At the HSE06 at r²SCAN's lattice level, Al on Si's site next to P on Si's site in 3C-SiC (space group F-43m) (3C polytype, charge 0, Cs symmetry, atom: the defect's P, with 4 C as neighbours) shows a highest single-atom vibrational wavenumber with all other atoms frozen of 545 cm⁻¹.
According to PBEsol at r²SCAN's lattice, chlorine incorporated on the oxygen sublattice in monoclinic zirconia (space group P2₁/c, No. 14) (charge 0, at a 3-fold site of O, C1 symmetry, atom: the defect's Cl, with 3 Zr and 9 O as neighbours) has a highest single-atom vibrational wavenumber with all other atoms frozen of 423 cm⁻¹.